{"formula": "Sc2PdGe", "sg": "P21/m", "xc": "r2SCAN", "elastic shear modulus [GPa]": 53, "modulus of elasticity [GPa]": 136}